DFT results

According to r²SCAN, Al(Fe) in Cu3FeSe4 [P-43m, No. 215] (1 of 4 replaced) has a substitution energy of -0.74 eV.